Simulation summary

Task: estimate the r2SCAN result for AgMoO2(AsO4) (P-1).
Answer: enthalpy of formation -1.46 eV/atom

Task: estimate the PBEsol result for ZrZnGa2 (P4/mmm).
Answer: intrinsic resistivity at 300 K 10.2 micro-ohm cm

Q: What does r²SCAN+rVV10, with polar phonons by Feynman's polaron give for zinc-blende ZnTe?
A: The hole large-polaron effective mass is 0.552 m_0.

Task: estimate the r2SCAN result for NaMgCl3 (R3c).
Answer: high-frequency dielectric constant ε∞ 2.67

Q: What does r²SCAN, static, by perturbation theory give for SrTeO3 (R3c)?
A: The d_powder(ω = 0) is 8.48 pm/V and the static second-harmonic d coefficient for like polarizations in the most favorable direction is 10.96 pm/V.

Task: estimate the r2SCAN result for TiNb2B4 (Immm).
Answer: mean atomic volume 10.2 Å³ per atom

Task: estimate the PBEsol, harmonic result for KLa2CuTeS3 (Cmcm) (element: Cu).
Answer: lowest Γ-point optical phonon frequency (PBEsol, negative if imaginary) 31 1/cm, highest Γ-point phonon frequency without LO-TO splitting (PBEsol) 327 1/cm, lowest phonon frequency at cell-doubling q-points (PBEsol, negative if imaginary) 21 1/cm, largest imaginary phonon frequency from PBEsol (shown as negative, 0 if none) 0 1/cm, upper edge of the PBEsol phonon spectrum 334 1/cm and average phonon wavenumber in GGA-PBEsol 143 1/cm

Q: What does r²SCAN+rVV10 give for K2TeSe2 (Cmc21) (remark: without LO-TO splitting)?
A: The highest optical phonon frequency at Γ is 214 1/cm.

Q: What does Boltzmann equation in PET-MAD (on a structure that the potential relaxed and DFT didn't) give for CuAl2SbTe2 (I-4m2) (temperature: 300)?
A: The Λ50 at 300 K (phonon BTE, MLIP) is 171.9 nm.

Task: estimate the LDA result for MoTc3Al2B4 (Cmcm).
Answer: TD-DFT optical penetration depth δp at λ = 30.4 nm 16.3 nm, TD-DFT optical penetration depth δp at λ = 58.4 nm 6.8 nm, TDDFT reflectance at 30.4 nm 0.62 % and TDDFT reflectance at 58.4 nm 36.3 %

Task: estimate the PBE result for Ta2BSe2 (P-3m1).
Answer: enthalpy of formation -0.81 eV/atom

Q: What does HSE06 give for yellow TlI?
A: The theoretical VBM–CBM gap is 2.74 eV.
As measured, TlI (Cmcm) has a band gap of 2.8 eV.